DFT results

orthorhombic BSeBr in Pnma by r²SCAN => calculated lowest direct bandgap 2.56 eV